Computed values

1. MgZn3O4 in Cm: SevenNet-l3i5+D3(BJ) (machine-learned potential) atomic volume 12.1 Å³/atom
2. 1T-HfSe<sub>2</sub> in P-3m1, #164: PBE+D3(BJ) atomic volume 24.3 Å³/atom
3. Ti<sub>3</sub>ZrS<sub>5</sub>O<sub>3</sub> in Amm2, #38: MACE-MPA-0+D3(BJ) (machine-learned potential) atomic volume 17.0 Å³/atom
4. Al2CS in R-3m: PET-OMAD-S (machine-learned potential) atomic volume 12.0 Å³/atom